Calculated properties

r²SCAN+rVV10 with HSE06 band edges predicts that I4/mmm KrF2(112) on I4/mmm CaO2(001) has a valence-band edge of KrF2 above that of CaO2 of -1.93 eV and a conduction-band edge of KrF2 above that of CaO2 of -2.40 eV. r²SCAN+rVV10 gives tetragonal MoSi2 (101) grown on 6H SiC (10-10) a shortest interfacial contact distance of 1.88 Å and an interface dipole Δ of 0.226 eV. r²SCAN+rVV10 gives cubic PaN (100) grown on cubic Au (111) a separation work of 2.72 J m⁻², a shortest interfacial contact distance of 3.01 Å and a work function difference (PaN minus Au) of -2.54 eV. r²SCAN gives YGa3 (P63/mmc) a r2SCAN work of adhesion to Mg(0001) of 1.68 J m⁻², a r2SCAN interface energy with Mg(0001) of 0.10 J m⁻² and a ratio of work of adhesion to work of cohesion for the interface with Mg(0001) (DFT-r2SCAN) of 1.376. r²SCAN gives the lanthanum cadmium oxide La2CdO4 (Pnma) a mean atomic volume of 18.4 Å^3/atom. r²SCAN+rVV10 with HSE06 band edges gives orthorhombic Sr3P4 (100) covered by tetragonal GeO2 (100) a valence-band edge of GeO2 above that of Sr3P4 of -2.62 eV and a conduction-band edge of GeO2 above that of Sr3P4 of -0.372 eV. r²SCAN+rVV10 with HSE06 band edges predicts that trigonal CaIr2P2 (10-10) covered by hexagonal CdSe (10-10) has a valence-band edge of CdSe above that of CaIr2P2 of -1.20 eV and a conduction-band edge of CdSe above that of CaIr2P2 of -0.417 eV. r²SCAN+rVV10 with HSE06 band edges predicts that cubic CdS (100) covered by cubic NaBr (100) has a valence-band edge of NaBr above that of CdS of -1.39 eV and a conduction-band edge of NaBr above that of CdS of 1.84 eV. r²SCAN+rVV10 predicts that trigonal ZrTe2 (0001) grown on cubic Lu2O3 (110) has a shortest interfacial contact distance of 3.13 Å and an interface dipole Δ of 0.377 eV. r²SCAN+rVV10 with HSE06 band edges predicts that monoclinic AlGa3N4 (010) [wurtzite (11-20)] covered by orthorhombic CaMnO3 (010) has a valence-band edge of CaMnO3 above that of AlGa3N4 of -0.699 eV and a conduction-band edge of CaMnO3 above that of AlGa3N4 of -2.52 eV. r²SCAN predicts that ZrSi2 on Ge(111) has an interfacial energy per unit area (γ_int) of 0.725 J m⁻². r²SCAN+rVV10 predicts that hexagonal Hf5Al3N (10-11) grown on rhombohedral Pd20Te7 (11-20) has a separation work of 3.72 J m⁻², a shortest interfacial contact distance of 2.20 Å and a work function difference (Hf5Al3N minus Pd20Te7) of -0.945 eV. r²SCAN+rVV10 with HSE06 band edges gives cubic LaPd3 (111)/hexagonal MoSe2 (0001) (remark: this method failed a lab check: a barrier's change between two metals on one substrate) an electron barrier height of 0.446 eV and a hole barrier height of 0.956 eV. r²SCAN+rVV10 gives In(101) on La2SiO5(−101) (X1 oxyorthosilicate structure) a vertical distance across the interface of 2.28 Å. r²SCAN+rVV10 predicts that hexagonal BN (0001) grown on hexagonal K3As (0001) has a separation work of 0.199 J m⁻², a shortest interfacial contact distance of 3.16 Å and an interface dipole Δ of -0.165 eV. r²SCAN+rVV10 predicts that cubic CsPbBr3 (100) grown on cubic Si (100), lattice match 2 has a shortest interfacial contact distance of 2.32 Å and an interface dipole Δ of 0.519 eV. r²SCAN+rVV10 predicts that orthorhombic Ti3B4 (001) grown on cubic Pd (111) has a separation work of 4.53 J m⁻², a shortest interfacial contact distance of 2.38 Å and a work function difference (Ti3B4 minus Pd) of -1.55 eV. r²SCAN+rVV10 with HSE06 band edges predicts that tetragonal CrO2 (100)/cubic Y2O3 (110) (remark: this method failed a lab check: a barrier's change between two metals on one substrate) has an electron barrier height of 3.34 eV and a hole barrier height of 2.34 eV. r²SCAN+rVV10 gives hexagonal PdTe (10-10) grown on cubic ZnTe (100) (remark: this method failed a lab check: work of separation) a separation work of 0.819 J m⁻². r²SCAN+rVV10 predicts that Cmc21 Si2N2O(110) on R32 Ga7Te10(01-12) has a separation work of 0.909 J m⁻², a shortest interfacial contact distance of 1.91 Å and an interface dipole Δ of 0.597 eV. HSE06+SOC predicts that a GaSb/In0.25Al0.75As0.375Sb0.625 heterostructure on a (110) GaSb substrate has a conduction-band edge of In0.25Al0.75As0.375Sb0.625 above that of GaSb of 0.275 eV, a valence-band edge of GaSb above that of In0.25Al0.75As0.375Sb0.625 of 0.497 eV, a calculated energy gap of GaSb of 0.593 eV and a calculated energy gap of In0.25Al0.75As0.375Sb0.625 of 1.36 eV. r²SCAN+rVV10 gives a Rh (001) coating on Ti-terminated CaTiO3 (010) (remark: this method failed a lab check: a work of adhesion's change between two substrates) an ideal work of separation (W_sep) of 1.81 J m⁻², a W_adh (upper limit 2 × metal surface energy) of 1.81 J m⁻² and an equilibrium wetting angle θ_eq of 114 °. r²SCAN+rVV10 with HSE06 band edges predicts that a vertical PtTeS/PbI2 heterostructure of monolayers (remark: this method failed a lab check: barrier for holes) has a valence-band edge of PbI2 above that of PtTeS of -0.365 eV. r²SCAN+rVV10 with HSE06 band edges gives F-43m InSb(110) on Fd-3m Ge(110) a valence-band edge of InSb above that of Ge of -0.398 eV and a conduction-band edge of InSb above that of Ge of -0.852 eV. Experimentally, the interface of Ge with InSb has a valence band offset of 0 eV (in size, (110) face, amorphous Ge on InSb(110), photoemission) and a conduction band offset of 0.5 eV (in size, (110) face, amorphous Ge overlayer, photoemission). r²SCAN+rVV10 with HSE06 band edges predicts that P63mc MgTe(11-20) on Pm-3m LaAlO3(100) has a valence-band edge of MgTe above that of LaAlO3 of 3.24 eV and a conduction-band edge of MgTe above that of LaAlO3 of 1.49 eV. r²SCAN+rVV10 with HSE06 band edges gives Cc Cu2GeS3(010) on P-43m Cu3VS4(110) a valence-band edge of Cu2GeS3 above that of Cu3VS4 of -0.0319 eV and a conduction-band edge of Cu2GeS3 above that of Cu3VS4 of -0.804 eV. r²SCAN+rVV10 gives hexagonal TaB2 (10-11) grown on orthorhombic NdRhO3 (100) a shortest interfacial contact distance of 1.42 Å and an interface dipole Δ of 0.145 eV. r²SCAN+rVV10 predicts that orthorhombic Cu3Al (100) grown on tetragonal AgAuF4 (101) (remark: this method failed a lab check: work of separation) has a separation work of 4.17 J m⁻². HSE06 with r²SCAN's spin-orbit shift predicts that a vertical CF/PtTe2 heterostructure of monolayers has a calculated energy gap of PtTe2 of 0.646 eV and a calculated energy gap of CF of 4.91 eV. DD-r²SCANH with spin-orbit coupling predicts that Ca2AsI (R-3m) has a lowest direct band-to-band transition energy minus band gap in DD-r2SCANH of 0.44 eV. r²SCAN+rVV10 gives P4/mmm CoPt(001) on P-3m1 HfS2(0001) (remark: this method failed a lab check: work of separation) a separation work of 1.40 J m⁻². r²SCAN+rVV10 with HSE06 band edges gives cubic BaS (100) covered by GaSe (0001) (P6_3/mmc) a valence-band edge of GaSe above that of BaS of -0.264 eV and a conduction-band edge of GaSe above that of BaS of -1.54 eV.